According to DFT (PBEsol), KTaO3 (space group Pm-3m) has a bulk modulus B0 of 204 GPa. In the lab, KTaO3 (Pm-3m) shows a bulk modulus of 230 GPa.
According to PET-OMat-S (machine-learned potential), orthorhombic PbAg2S3 (space group Cmc2_1) has a bulk modulus B0 of 46 GPa.
According to DFT-LDA, MnFe5Cd4 (space group P4/mmm) has a bulk modulus B0 of 162 GPa.
According to PET-MAD-S 1.6 (machine-learned potential), hexagonal BiCuSr (space group P-6m2) has a bulk modulus B0 of 46 GPa.
According to PET-MAD-S 1.6 (machine-learned potential), orthorhombic SnCdCu2S2Se2 (space group Amm2) has a bulk modulus B0 of 63 GPa.
At the DFT (r2SCAN) level, CdTa2O6 (space group P42/mnm) shows a bulk modulus B0 of 205 GPa.
At the DFT (r2SCAN) level, tetragonal HgPd2MgSr (space group I-4m2) (lattice parameters set to SrMgPd2Zn values) shows a bulk modulus B0 of 96 GPa.
At the PET-MAD-S 1.6 (machine-learned potential) level, rhombohedral KBrF6 (space group R-3m) shows a bulk modulus B0 of 21 GPa.
At the DFT (PBEsol) level, Y2Pd3ZnSi4 (space group P-4m2) shows a bulk modulus B0 of 136 GPa.
According to PET-OMat-S (machine-learned potential), SrCaNi2Al6 (space group Amm2) has a bulk modulus B0 of 70 GPa.
According to r²SCAN+rVV10, trigonal HgGeTe (space group P3m1) has a bulk modulus B0 of 23 GPa.
At the DFT (PBEsol) level, rhombohedral GaHfS2 (space group R-3m) shows a bulk modulus B0 of 43 GPa.
According to DFT (PBEsol), In2Ga3P5 (space group Imm2) has a bulk modulus B0 of 76 GPa.
At the DFT (PBEsol) level, monoclinic W6TaNb2 (space group C2/m) shows a bulk modulus B0 of 277 GPa.
According to SevenNet-0 (machine-learned potential), cubic NiTa3 (space group Pm-3n) has a bulk modulus B0 of 199 GPa.
At the DFT (r2SCAN) level, tetragonal Co6TaZrSc4 (space group I4/mmm) shows a bulk modulus B0 of 123 GPa.